Compound	Space group	Case	experiment	Method	Remark	Result
Na3IrO4	Cmmm, #65	at 600 K	-	r2SCAN	-	median group velocity v_g of the heat carriers in the direction of maximum thermal conductivity 2.8 km/s; median phonon lifetime (heat-carrying modes, κ_max direction) 2.2 ps
manganese(III) arsenate	P21/c, #14	at 600 K	-	r2SCAN+U	-	50% thermal conductivity accumulation frequency 73 1/cm; 90% thermal conductivity accumulation frequency 349 1/cm
Zn4Se3S	R3m	Se 3d5/2 core level	-	HSE06	-	electron binding energy with the valence band edge E_v taken as zero 52.60 eV
LaYO3	C2	-	-	r2SCAN	-	closest Y–O contact distance 2.26 angstrom; closest La–O contact distance 2.35 angstrom
monoclinic gallium sesquisulfide	-	-	Ga2S3 (γ, F-43m): zone-centre LO phonon = 10.8 THz (298 K, infrared reflectivity)	r2SCAN	-	highest LO frequency of the IR-active modes 432 1/cm
Ca3V2Si3O12	P-1, #2	-	-	r2SCAN+U and PBEsol+U	-	band center of the strongest IR absorption 805 1/cm; IR intensity of the most intense mode 1645 km/mol; total integrated IR intensity 17036 km/mol; highest LO frequency of the IR-active modes 979 1/cm
Ag2HgSnSe2S2	Fmm2, #42	n-type carriers	-	HSE06 + SOC	-	600 K Seebeck coefficient when doped to 1e+18 carriers per cubic centimeter -293 μV/K; 600 K Seebeck coefficient when doped to 1e+19 carriers per cubic centimeter -128 μV/K; 600 K Seebeck coefficient when doped to 1e+20 carriers per cubic centimeter -44 μV/K
scandium(III) selenite	P63/m, #176	hole carriers	-	r2SCAN + SOC	The holes are so heavy that they may hop rather than move in bands, which the calculation assumes	900 K Seebeck coefficient when doped to 1e+18 carriers per cubic centimeter 829 μV/K; 900 K Seebeck coefficient when doped to 1e+19 carriers per cubic centimeter 631 μV/K; 900 K Seebeck coefficient when doped to 1e+20 carriers per cubic centimeter 432 μV/K; 900 K Seebeck coefficient when doped to 1e+21 carriers per cubic centimeter 232 μV/K
CuAlSeS	Cc	holes	-	r2SCAN + SOC	-	900 K Seebeck coefficient when doped to 1e+18 carriers per cubic centimeter 751 μV/K; 900 K Seebeck coefficient when doped to 1e+19 carriers per cubic centimeter 553 μV/K; 900 K Seebeck coefficient when doped to 1e+20 carriers per cubic centimeter 360 μV/K; 900 K Seebeck coefficient when doped to 1e+21 carriers per cubic centimeter 194 μV/K
MnAsO4·H2O	C2/c, #15	-	-	HSE06	-	ε_∞ 3.31; refractive index 1.82; linear birefringence 0.188; reflectance in the transparent region below the gap 0.085; electronic polarizability 9.99 Å³ per formula unit
Cu2CdSiTe2Se2	Fmm2, #42	-	-	r2SCAN+rVV10 and r2SCAN	-	maximum TSM electromechanical coupling k² 0.6 %; thin-film piezo coefficient e31f (max.) 0.17 C/m²; maximum energy harvesting figure of merit 0.26 GPa
Cu2Al2SeS3	C2	-	-	r2SCAN	-	mean phonon frequency ⟨ω⟩ for Cu atoms 114 1/cm; mean phonon frequency ⟨ω⟩ for Al atoms 323 1/cm; mean phonon frequency ⟨ω⟩ for Se atoms 166 1/cm; mean phonon frequency ⟨ω⟩ for S atoms 280 1/cm
AgIrTeO6	P-31c, #163	-	-	r2SCAN	-	closest Te–O contact distance 1.96 angstrom; closest Ir–O contact distance 1.97 angstrom; closest Ag–O contact distance 2.39 angstrom
Ge3AsP2	C2/m	-	-	HSE06 + SOC	-	S (undoped, τ ∝ 1/DOS, 600 K) 220 μV/K; S (undoped, τ ∝ 1/DOS, 900 K) 296 μV/K
MgCr2SnSe6	R3	at 600 K	-	r2SCAN	-	lattice thermal conductivity along the a axis 2.1 W m-1 K-1; LTC along the b-axis 2.1 W m-1 K-1; κ_L along c 2.5 W m-1 K-1
DyZnPO	R-3m, #166	-	-	r2SCAN	-	O c-axis RMS displacement at 298 K 0.073 angstrom; rms vibrational amplitude of oxygen in a direction perpendicular to c at 298 K 0.079 angstrom
CaBi2TiO6	R3, #146	-	-	r2SCAN	-	elastic stiffness constant C15 -13.2 GPa
molybdenum diphosphide	Cmc21, #36	-	-	r2SCAN	-	electron-phonon coupling parameter λ_ep 0.18; proportion of the total e-ph coupling strength λ carried by the three lowest-lying branches 22 %; superconducting T_c 0.00 K; T_c (anisotropic) 0.00 K; renormalized Sommerfeld coefficient γ_0(1 + λ_ep) 1.4 mJ/(K² mol of formula units); N_↑(E_F) + N_↓(E_F) 0.17 per eV per atom
silver bismuth ditelluride	R-3m, #166	hole carriers	-	HSE06 + SOC	-	600 K Seebeck coefficient when doped to 1e+18 carriers per cubic centimeter 33 μV/K; 600 K Seebeck coefficient when doped to 1e+19 carriers per cubic centimeter 111 μV/K; 600 K Seebeck coefficient when doped to 1e+20 carriers per cubic centimeter 241 μV/K; 600 K Seebeck coefficient when doped to 1e+21 carriers per cubic centimeter 98 μV/K
TiSiO4	F-43m	holes	-	r2SCAN + SOC	-	peak τ-scaled power factor σS²/τ at room temperature 40 ×10¹⁰ W/(m K² s); peak τ-scaled power factor σS²/τ at 600 K 64 ×10¹⁰ W/(m K² s); peak τ-scaled power factor σS²/τ at 900 K 77 ×10¹⁰ W/(m K² s)
arsenic(V) sulfide	C2/c, #15	-	-	r2SCAN + SOC	-	intrinsic σ/τ along the most conductive axis at 900 K 0.0026 ×10¹⁸ per Ω m s; undoped σ/τ along the second-best conducting axis at 900 K 0.00034 ×10¹⁸ per Ω m s; undoped σ/τ along the least conducting axis at 900 K 0.00025 ×10¹⁸ per Ω m s
CdGa4Sb4Se	R3m	electrons	-	HSE06 + SOC	-	peak thermoelectric power factor per relaxation time at room temperature for a thermopower magnitude of 100 μV/K or more 0.82 ×10¹⁰ W/(m K² s); peak thermoelectric power factor per relaxation time at 600 K for a thermopower magnitude of 100 μV/K or more 29 ×10¹⁰ W/(m K² s)
rock-salt strontium monoselenide	Fm-3m, #225	hole carriers	-	HSE06 + SOC	-	900 K Seebeck coefficient when doped to 1e+18 carriers per cubic centimeter 652 μV/K; 900 K Seebeck coefficient when doped to 1e+19 carriers per cubic centimeter 455 μV/K; 900 K Seebeck coefficient when doped to 1e+20 carriers per cubic centimeter 263 μV/K; 900 K Seebeck coefficient when doped to 1e+21 carriers per cubic centimeter 115 μV/K
Sc2In4O9	P-3c1, #165	-	-	r2SCAN	-	Sc c-axis RMS displacement at 298 K 0.067 angstrom; rms vibrational amplitude of scandium in a direction perpendicular to c at 298 K 0.065 angstrom; In c-axis RMS displacement at 298 K 0.067 angstrom; rms vibrational amplitude of indium in a direction perpendicular to c at 298 K 0.062 angstrom; O c-axis RMS displacement at 298 K 0.079 angstrom; rms vibrational amplitude of oxygen in a direction perpendicular to c at 298 K 0.073 angstrom